DFT results

Crystal, System, Method, Remark, Result
SiO2(101) surface (α-cristobalite) bearing 4.9 OH/nm² as single silanols, "reaction O-AlMeCl* + OH → O-AlCl(OH)* + Me (ligand's substitution by a radical; following O-H* + AlMe2Cl → O-AlMeCl* + CH4; the grafted Al is bonded to one O and one OH of the surface), 1.63 nm² cell", r²SCAN+rVV10, the surface has already gained unpaired spins, zero-point correction to the adsorption energy before reaction 0.04 eV
"Ge(100)-(2×1), with one Cl on each dimer atom", "etch step (*Ge)GeCl3 + F(g) → *Ge• + GeCl3F(g) (F• breaking the last Ge-Ge back bond; once the site has reacted with 2 Cl2), 1.28 nm² cell", r²SCAN+rVV10, includes the strain of a crowded layer, zero-point correction to the adsorption energy before reaction 0.02 eV; zero-point correction to the reaction energy (from the separated reactants to the separated products) 0.04 eV
"hydroxylated bixbyite In2O3(111), OH_br density = 3.4 nm⁻² (br = bridging)", "reaction O-H* + In(EtCp) → O-In* + EtCpH (first ligand exchange), 1.78 nm² cell", r²SCAN+rVV10, a bond of the adsorbed molecule has already changed, zero-point correction to the adsorption energy before reaction -0.01 eV
"Si(110), with one H on each top Si atom", "etch step H2O2(g) → H2O (near the surface, with no covalent bond to it) + O (on the site's own Si and its neighbour Si), with the surface's Si-Si parted (the first reaction of H2O2 near the Si-Si back bond of (*Si)(*SiH)2SiF), 1.25 nm² cell", r²SCAN+rVV10, -, zero-point correction to the adsorption energy before reaction 0.04 eV; zero-point correction to the reaction energy (from the separated reactants to the product) 0.05 eV